r²SCAN predicts that LiYSiO4 in P21/c (at 300 K) has a median mean free path Λ of thermal energy carriers of 42 nm, a κ-weighted median phonon speed of 3.4 km/s and a median τ_ph (heat carriers) of 9.8 ps. r²SCAN predicts that B21 H18 K1 in C2 has a maximum longitudinal piezoelectric modulus e of 0.06 C/m2, a maximum effective transverse piezoelectric coefficient e_31,f of 0.05 C/m2 and a largest energy harvesting figure of merit e_31,f²/ε of 0.07 GPa. r²SCAN predicts that C4 Ta2 Ti3 in C2/m has a square root of the per-axis mean-square displacement (MSD) of Ti at 298 K of 0.051 angstrom, a square root of the per-axis mean-square displacement (MSD) of Ta at 298 K of 0.048 angstrom and a square root of the per-axis mean-square displacement (MSD) of C at 298 K of 0.058 angstrom. r²SCAN gives Ba3InCl3F6 in P63/m a wavenumber shift per unit pressure of the highest-lying mode of 4.4 cm-1/GPa, a Grueneisen coefficient of the highest-lying vibrational mode of 0.46, a minimum mode Grüneisen parameter for frequencies at or above 50 cm-1 of 0.1 and a bulk modulus of 48 GPa. HSE06 + spin-orbit coupling gives n-type carriers in In2 Se1 Te2 in I41md a Seebeck coefficient α for a doping density of 1e+18/cm³ at 300 K of -370 μV/K, a Seebeck coefficient α for a doping density of 1e+19/cm³ at 300 K of -216 μV/K, a Seebeck coefficient α for a doping density of 1e+20/cm³ at 300 K of -131 μV/K and a Seebeck coefficient α for a doping density of 1e+21/cm³ at 300 K of -41 μV/K. r²SCAN and r²SCAN+rVV10 predicts that Se2 Sn1 in I-42d has a max. EO coefficient r_ij of 12.3 pm/V, a largest product of the cubed refractive index and the Pockels coefficient of 229 pm/V and a highest n³r normalized by the relative permittivity in the field direction of 21.3 pm/V. r²SCAN+U+rVV10 predicts that Au1 Co1 F6 in P-1 (at 300 K) has a κ_ph ∥ a of 3.7 W/m·K, a LTC along the b-axis of 2.2 W/m·K and a lattice thermal conductivity along the c axis of 4.2 W/m·K. HSE06 + spin-orbit coupling predicts that holes in orthorhombic perovskite NaZnF3 has a Seebeck coefficient α for a doping density of 1e+18/cm³ at 900 K of 834 μV/K, a Seebeck coefficient α for a doping density of 1e+19/cm³ at 900 K of 636 μV/K, a Seebeck coefficient α for a doping density of 1e+20/cm³ at 900 K of 437 μV/K and a Seebeck coefficient α for a doping density of 1e+21/cm³ at 900 K of 239 μV/K.